First-principles data

DFT (r2SCAN) run on IrAl3 [#194], cobalt incorporated on the aluminum sublattice (11-fold site), 16.7% Co finished: lattice parameter along the a axis = 4.133 Å, cell parameter along the c axis = 7.842 Å, avg. dopant–NN distance (11 neighbors) = 2.652 Å, lattice volume change on a per-atom basis = -5.148 %
DFT (r2SCAN) run on A15 V3Ir [Pm-3n], Pt substituting for Ir, 1 in 8 finished: lattice parameter along the a axis = 4.760 Å, avg. dopant–NN distance (12 neighbors) = 2.679 Å, lattice volume change on a per-atom basis = 0.229 %
hybrid DFT (HSE06) run on silicon(IV) oxide [#12], selenium incorporated on the oxygen sublattice (site 2 of 8), 1 in 24 finished: lattice parameter along the a axis = 10.77 Å, b = 14.95 Å, cell parameter along the c axis = 8.809 Å, avg. dopant–NN distance (2 neighbors) = 2.242 Å, lattice volume change on a per-atom basis = 1.576 %
DFT (r2SCAN) run on Y2In3 [#43], cadmium incorporated on the indium sublattice (11-fold site), 1 in 18 finished: lattice parameter along the a axis = 10.79 Å, b = 15.54 Å, cell parameter along the c axis = 6.232 Å, avg. dopant–NN distance (11 neighbors) = 3.257 Å, lattice volume change on a per-atom basis = -0.141 %
DFT-PBEsol run on La3Co2Sn7 [#10] finished: lattice parameter along the a axis = 4.575 Å, b = 4.564 Å, cell parameter along the c axis = 13.88 Å
hybrid DFT (HSE06) run on ZnCN2 [C2], As substituting for N, 1 in 16 finished: lattice parameter along the a axis = 9.183 Å, cell parameter along the c axis = 5.364 Å, average distance from the dopant site to its nearest neighbor = 1.802 Å, lattice volume change on a per-atom basis = 5.127 %
DFT (r2SCAN) run on La2RhPt3Si4 [#115], nickel incorporated on the silicon sublattice (site 3 of 3), 12.5% Ni finished: lattice parameter along the a axis = 4.242 Å, cell parameter along the c axis = 10.01 Å, avg. dopant–NN distance (5 neighbors) = 2.555 Å, lattice volume change on a per-atom basis = -0.158 %
DFT (r2SCAN) run on In5AlAs6 [P3m1] finished: lattice parameter along the a axis = 4.268 Å, cell parameter along the c axis = 20.92 Å